Computed values

amorphous In-Ga-O with In:Ga = 2:1, O atom (bonded to 3 In at 2.08 to 2.11 Å), defect-free, quenched sample 2 | LAK on r2SCAN geometries (remark: such values missed their lab check; a learned potential made the glass) | oxygen-17 quadrupolar coupling C_Q 3.88 MHz
a-InGaZnO4, O atom (bonded to 1 In, 2 Ga and 2 Zn; 3.98 Å from the defect) at interstitial H (charge +1; as a hydroxyl; nearest metals Ga at 2.3 Å, Zn at 2.6 Å, In at 2.8 Å, In at 2.9 Å and In at 3.0 Å) | DFT-r2SCAN (remark: such values missed their lab check; a learned potential made the glass; includes a lasting rearrangement of the glass) | oxygen-17 quadrupolar coupling C_Q 1.91 MHz | asymmetry parameter of the nuclear quadrupole interaction 0.80
amorphous In-Zn-O with In:Zn = 1:2, O atom (bonded to 2 In and 2 Zn at 1.89 to 2.30 Å), defect-free, quenched sample 2 | DFT-r2SCAN (remark: such values missed their lab check; a learned potential made the glass) | oxygen-17 quadrupolar coupling C_Q -2.02 MHz | asymmetry parameter of the nuclear quadrupole interaction 0.14
amorphous In-Ga-O with In:Ga = 3:1, O atom (bonded to 2 In and 1 Ga at 1.91 to 2.15 Å), defect-free, quenched sample 1 | LAK on r2SCAN geometries (remark: such values missed their lab check; a learned potential made the glass) | oxygen-17 quadrupolar coupling C_Q -3.96 MHz
amorphous multicomponent oxide with In, Ga and Zn cations in a mole ratio of 2:1:1, O atom (bonded to 2 Ga and 1 Zn; 3.71 Å from the defect) at interstitial H (charge -1; as a hydroxyl; nearest metals Ga at 2.4 Å, Zn at 2.6 Å, Ga at 2.6 Å, Ga at 2.6 Å and In at 2.9 Å) | DFT-r2SCAN (remark: such values missed their lab check; a learned potential made the glass; the structure isn't a minimum in HSE06; metals trap two of the electrons, and in HSE06 such forms are almost never as stable as charge +1; includes a lasting rearrangement of the glass; the sign means little, as η is near 1) | oxygen-17 quadrupolar coupling C_Q 3.58 MHz | asymmetry parameter of the nuclear quadrupole interaction 1
amorphous multicomponent oxide with In, Ga and Zn cations in a mole ratio of 5:1:3, O atom (bonded to 3 In and 1 Zn at 1.99 to 2.54 Å), defect-free, quenched sample 4 | HSE06 on r2SCAN geometries (remark: such values missed their lab check; a learned potential made the glass; the sign means little, as η is near 1) | oxygen-17 quadrupolar coupling C_Q -2.87 MHz
amorphous In-Zn-O with In:Zn = 1:1, O atom (bonded to 2 In and 2 Zn; 2.93 Å from the defect) at an O vacancy (charge 0; the missing O was bonded to 3 In and 1 Zn; nearest metals Zn at 1.8 Å, In at 2.0 Å, In at 2.5 Å, In at 2.7 Å and Zn at 2.8 Å) | HSE06 on r2SCAN geometries (remark: such values missed their lab check; a learned potential made the glass) | oxygen-17 quadrupolar coupling C_Q 1.72 MHz
amorphous multicomponent oxide with In, Ga and Zn cations in a mole ratio of 1:1:4, O atom (bonded to 1 In, 1 Ga and 2 Zn; 2.87 Å from the defect) at interstitial H (charge +1; as a hydroxyl; nearest metals Ga at 2.5 Å, Zn at 2.5 Å, Zn at 2.6 Å, Zn at 2.7 Å and In at 2.8 Å) | LAK on r2SCAN geometries (remark: such values missed their lab check; a learned potential made the glass) | oxygen-17 quadrupolar coupling C_Q 2.02 MHz
amorphous In-Ga-Zn oxide (In:Ga:Zn = 1:3:2), O atom (bonded to 1 In, 1 Ga and 1 Zn; 3.19 Å from the defect) at an O vacancy holding one H (charge +1; as H on metal; the missing O was bonded to 2 In, 1 Ga and 1 Zn; nearest metals In at 2.1 Å, In at 2.2 Å, Ga at 2.2 Å, Zn at 2.6 Å and Zn at 3.6 Å) | HSE06 on r2SCAN geometries (remark: such values missed their lab check; a learned potential made the glass) | oxygen-17 quadrupolar coupling C_Q 5.02 MHz
amorphous In-Ga-Zn oxide (In:Ga:Zn = 2:1:2), O atom (bonded to 1 In, 1 Ga and 2 Zn at 1.87 to 2.23 Å), defect-free, quenched sample 4 | r2SCAN with semicore states (remark: such values missed their lab check; a learned potential made the glass; the sign means little, as η is near 1) | oxygen-17 quadrupolar coupling C_Q -1.45 MHz
amorphous multicomponent oxide with In, Ga and Zn cations in a mole ratio of 4:2:3, O atom (bonded to 1 In, 1 Ga and 1 Zn; 4.00 Å from the defect) at interstitial H (charge -1; as a hydroxyl; nearest metals In at 2.3 Å, In at 2.5 Å, Zn at 2.5 Å, In at 2.6 Å and In at 2.8 Å) | LAK on r2SCAN geometries (remark: such values missed their lab check; a learned potential made the glass; metals trap two of the electrons, and in HSE06 such forms are almost never as stable as charge +1) | oxygen-17 quadrupolar coupling C_Q 4.41 MHz
amorphous multicomponent oxide with In, Ga and Zn cations in a mole ratio of 1:4:1, O atom (bonded to 3 Ga; 2.86 Å from the defect) at an O vacancy (charge 0; the missing O was bonded to 1 In and 1 Ga; nearest metals Ga at 1.6 Å, In at 1.7 Å, Ga at 2.8 Å, Zn at 3.0 Å and Ga at 3.7 Å) | HSE06 on r2SCAN geometries (remark: such values missed their lab check; a learned potential made the glass) | oxygen-17 quadrupolar coupling C_Q 5.59 MHz
amorphous multicomponent oxide with In, Ga and Zn cations in a mole ratio of 1:1:2, O atom (bonded to 2 In and 2 Zn; 2.86 Å from the defect) at an O vacancy holding two H (charge 0; as two H on metals; the missing O was bonded to 1 In and 3 Zn; nearest metals Zn at 1.8 Å, In at 2.1 Å, Zn at 2.1 Å, Zn at 2.6 Å and Zn at 3.5 Å) | HSE06 on r2SCAN geometries (remark: such values missed their lab check; a learned potential made the glass) | oxygen-17 quadrupolar coupling C_Q -3.18 MHz
amorphous multicomponent oxide with In, Ga and Zn cations in a mole ratio of 5:1:6, O atom (bonded to 2 In and 2 Zn at 1.97 to 2.18 Å), defect-free, quenched sample 2 | r2SCAN with semicore states (remark: such values missed their lab check; a learned potential made the glass) | oxygen-17 quadrupolar coupling C_Q -1.49 MHz
amorphous multicomponent oxide with In, Ga and Zn cations in a mole ratio of 3:2:1, O atom (bonded to 1 In and 2 Ga; 3.98 Å from the defect) at interstitial H (charge -1; as a hydroxyl; nearest metals Ga at 2.4 Å, In at 2.8 Å, In at 2.9 Å, In at 3.1 Å and Ga at 3.1 Å) | DFT-r2SCAN (remark: such values missed their lab check; a learned potential made the glass; metals trap two of the electrons, and in HSE06 such forms are almost never as stable as charge +1; includes a lasting rearrangement of the glass) | oxygen-17 quadrupolar coupling C_Q 6.18 MHz | asymmetry parameter of the nuclear quadrupole interaction 0.36
amorphous In-Ga-Zn oxide (In:Ga:Zn = 4:1:1), O atom (bonded to 2 In and 1 Ga; 2.85 Å from the defect) at an O vacancy holding one H (charge +1; as H on metal; the missing O was bonded to 1 In and 2 Ga; nearest metals Ga at 1.8 Å, In at 2.3 Å, Ga at 2.7 Å, In at 3.6 Å and In at 3.6 Å) | DFT-r2SCAN (remark: such values missed their lab check; a learned potential made the glass) | oxygen-17 quadrupolar coupling C_Q 3.45 MHz | asymmetry parameter of the nuclear quadrupole interaction 0.15
amorphous Ga-Zn oxide (Ga:Zn = 1:1), O atom (bonded to 2 Ga and 2 Zn; 3.13 Å from the defect) at an O vacancy holding one H (charge +1; as H on metal; the missing O was bonded to 2 Ga and 2 Zn; nearest metals Zn at 1.8 Å, Zn at 2.0 Å, Ga at 2.5 Å, Zn at 3.0 Å and Ga at 3.0 Å) | LAK on r2SCAN geometries (remark: such values missed their lab check; a learned potential made the glass; the sign means little, as η is near 1) | oxygen-17 quadrupolar coupling C_Q 2.67 MHz
amorphous multicomponent oxide with In, Ga and Zn cations in a mole ratio of 3:1:2, O atom (bonded to 1 In and 3 Zn; 3.78 Å from the defect) at interstitial H (charge -1; as H on metal; nearest metals Ga at 1.6 Å, In at 2.2 Å, Zn at 3.2 Å, Zn at 3.3 Å and Zn at 3.3 Å) | DFT-r2SCAN (remark: such values missed their lab check; a learned potential made the glass; usually not the lowest form at this charge; the sign means little, as η is near 1) | oxygen-17 quadrupolar coupling C_Q 2.91 MHz | asymmetry parameter of the nuclear quadrupole interaction 0.94
amorphous Ga-Zn oxide (Ga:Zn = 2:1), O atom (bonded to 3 Ga; 2.97 Å from the defect) at interstitial H (charge -1; as H on metal; nearest metals Zn at 1.6 Å, Zn at 1.7 Å, Zn at 2.4 Å, Zn at 2.8 Å and Ga at 3.5 Å) | DFT-r2SCAN (remark: such values missed their lab check; a learned potential made the glass; usually not the lowest form at this charge; includes a lasting rearrangement of the glass) | oxygen-17 quadrupolar coupling C_Q 5.01 MHz | asymmetry parameter of the nuclear quadrupole interaction 0.61
amorphous In-Ga oxide (In:Ga = 1:1), O atom (bonded to 1 In and 2 Ga at 1.81 to 2.12 Å) (the higher in coupling of 2 such), defect-free, quenched sample 4 | DFT-r2SCAN (remark: such values missed their lab check; a learned potential made the glass) | oxygen-17 quadrupolar coupling C_Q 6.48 MHz | asymmetry parameter of the nuclear quadrupole interaction 0.39
amorphous multicomponent oxide with In, Ga and Zn cations in a mole ratio of 10:1:1, O atom (bonded to 3 In; 3.37 Å from the defect) at an O vacancy (charge 0; the missing O was bonded to 4 In; nearest metals In at 2.0 Å, In at 2.0 Å, In at 2.5 Å, In at 3.0 Å and Zn at 3.4 Å) | HSE06 on r2SCAN geometries (remark: such values missed their lab check; a learned potential made the glass; it may ionize in a larger cell) | oxygen-17 quadrupolar coupling C_Q 5.00 MHz
amorphous multicomponent oxide with In, Ga and Zn cations in a mole ratio of 2:1:3, O atom (bonded to 1 In and 3 Zn; 3.91 Å from the defect) at an O vacancy (charge 0; the missing O was bonded to 1 In, 2 Ga and 1 Zn; nearest metals Ga at 1.5 Å, In at 1.9 Å, Zn at 2.0 Å, Ga at 2.4 Å and In at 3.2 Å) | HSE06 on r2SCAN geometries (remark: such values missed their lab check; a learned potential made the glass; the sign means little, as η is near 1) | oxygen-17 quadrupolar coupling C_Q 3.23 MHz